{"compound": "cubic Ir4CaAs12", "space_group": "Im-3", "method": "r2SCAN", "avg. Bader charge (Ca) [e]": 1.44, "avg. Bader charge (Ir) [e]": -0.31, "avg. Bader charge (As) [e]": -0.02}
{"compound": "monoclinic Y6C3OS2", "space_group": "C2/m", "method": "r2SCAN", "avg. Bader charge (Y) [e]": 1.88, "avg. Bader charge (C) [e]": -2.27, "avg. Bader charge (O) [e]": -1.53, "avg. Bader charge (S) [e]": -1.48}
{"compound": "Na2Cr2AsSe6", "space_group": "C2/m", "method": "r2SCAN", "avg. Bader charge (Na) [e]": 0.86, "avg. Bader charge (Cr) [e]": 1.28, "avg. Bader charge (As) [e]": 0.72, "avg. Bader charge (Se) [e]": -0.83}
{"compound": "orthorhombic ZnCuY", "space_group": "Pnma", "method": "r2SCAN", "avg. Bader charge (Y) [e]": 1.62, "avg. Bader charge (Cu) [e]": -0.97, "avg. Bader charge (Zn) [e]": -0.65}
{"compound": "Mg3Hf2ZrN6", "space_group": "C2/m", "method": "r2SCAN", "avg. Bader charge (Mg) [e]": 1.72, "avg. Bader charge (Hf) [e]": 2.37, "avg. Bader charge (Zr) [e]": 2.33, "avg. Bader charge (N) [e]": -2.04}
{"compound": "Tl2RaBr8", "space_group": "C2/m", "method": "r2SCAN+rVV10", "avg. Bader charge (Tl) [e]": 1.10, "avg. Bader charge (Ra) [e]": 1.64, "avg. Bader charge (Br) [e]": -0.48}
{"compound": "orthorhombic Mo2Sr3N6", "space_group": "Imm2", "method": "r2SCAN", "avg. Bader charge (Sr) [e]": 1.53, "avg. Bader charge (Mo) [e]": 2.13, "avg. Bader charge (N) [e]": -1.48}
{"compound": "tetragonal Pd3CoLa2As4", "space_group": "P-4m2", "method": "r2SCAN", "avg. Bader charge (La) [e]": 1.62, "avg. Bader charge (Co) [e]": 0.14, "avg. Bader charge (Pd) [e]": -0.48, "avg. Bader charge (As) [e]": -0.48}
{"compound": "tetragonal ordered BaIn0.5Ga0.5", "space_group": "P4/mmm", "method": "r2SCAN", "avg. Bader charge (Ba) [e]": 1.13, "avg. Bader charge (In) [e]": -1.09, "avg. Bader charge (Ga) [e]": -1.17}
{"compound": "tetragonal Sn4CuRh", "space_group": "I4_1/amd", "method": "r2SCAN", "avg. Bader charge (Rh) [e]": -0.91, "avg. Bader charge (Cu) [e]": -0.38, "avg. Bader charge (Sn) [e]": 0.32}
{"compound": "triclinic C12H9CdCl2N3", "space_group": "P-1", "method": "r2SCAN+rVV10", "avg. Bader charge (Cd) [e]": 1.22, "avg. Bader charge (C) [e]": 0.24, "avg. Bader charge (N) [e]": -1.32, "avg. Bader charge (H) [e]": 0.13, "avg. Bader charge (Cl) [e]": -0.67}
{"compound": "TiIn", "space_group": "Pmma", "method": "r2SCAN", "avg. Bader charge (Ti) [e]": 0.79, "avg. Bader charge (In) [e]": -0.79}
{"compound": "triclinic Mn17ZrY", "space_group": "P1", "method": "r2SCAN", "avg. Bader charge (Y) [e]": 1.65, "avg. Bader charge (Zr) [e]": 1.39, "avg. Bader charge (Mn) [e]": -0.18}
{"compound": "hexagonal Ga6Y2Ca", "space_group": "P6/mmm", "method": "r2SCAN", "avg. Bader charge (Ca) [e]": 1.39, "avg. Bader charge (Y) [e]": 1.66, "avg. Bader charge (Ga) [e]": -0.79}
{"compound": "triclinic C24H20Cl2N4", "space_group": "P-1", "method": "r2SCAN+rVV10", "avg. Bader charge (C) [e]": 0.19, "avg. Bader charge (H) [e]": 0.05, "avg. Bader charge (N) [e]": -1.27, "avg. Bader charge (Cl) [e]": -0.23}
{"compound": "monoclinic ordered Ta2.5Nb2.5Ir", "space_group": "C2/m", "method": "r2SCAN", "avg. Bader charge (Ta) [e]": 0.23, "avg. Bader charge (Nb) [e]": 0.47, "avg. Bader charge (Ir) [e]": -1.75}